DFT results

When Na5LiSe6 (P-62m) (+1.6% uniaxial strain along [001]) is calculated with DFT-PBEsol, the atomic volume is 24.6 A^3/atom.